r2SCAN+rVV10 predicts that Y6ZrTe7 in R-3 has a G of 25 GPa and a Young's modulus of elasticity of 68 GPa.
r²SCAN predicts that monoclinic ThSiC2 in P21/c, #14 has a volume per atom of 14.6 Å^3/atom.
HSE predicts that LaBiO2I2 in P4mm has a calculated smallest direct gap of 2.76 eV.
r²SCAN predicts that cubic Sc4CO3 in Pm-3m, #221 has a specific surface energy of the easiest face in its most favourable termination of 1.17 J/m2.